Within GGA-PBEsol, IrPtSn4 (No. 123) is found to have a lowest optical phonon at the zone centre (negative if imaginary) of 84.71 cm⁻¹.

A freestanding sheet of HgTeSe2 (No. 12) (thickness 1 layer) was studied in HSEsol, where its calculated band gap equals 2.23 eV.

The (100) surface of PtPd5 (No. 12) (slab thickness = 9.0 Å) was studied in optPBE-vdW (remark: doubtful: it includes the strain energy of another functional's geometry), where its surface energy equals 1.48 J/m2.

Within r²SCAN, Cr substituting for Ge in Hf2Ge (I4/mcm) (1 in 8) is found to have a substitution energy of 3.08 eV.